Simulation summary

Compound, Space group, Case, Functional, Remark, ω_max(Γ) [cm⁻¹]
Sn4C3Ge, Amm2, -, PET-OMAD-S (machine-learned potential), without LO-TO splitting, 554
zinc silicon nitride, "P3m1, #156", +1.2% biaxial strain in the (0001) plane, DFT (PBEsol), without LO-TO splitting, 986
ordered Sn0.5Si0.5O2, "Cmmm, #65", -1.2% biaxial strain in the (010) plane, rigid-ion Morse (force field), without LO-TO splitting, 964
C7Si, "P-43m, #215", -, DFT (PBE), without LO-TO splitting, 1212
ordered Al0.5Ga0.5Sb, "P-4m2, #115", -, PBE+D4, without LO-TO splitting, 328
CuPt-ordered InGaSb2, R3m, at 8 GPa, MACE-MPA-0 (machine-learned potential), without LO-TO splitting, 230
CdO2TeTi, "P4/mmm, #123", -, MACE-MPA-0 (machine-learned potential), without LO-TO splitting, 354
TaVN2, P-3m1, -, MACE-MPA-0 (machine-learned potential), without LO-TO splitting, 431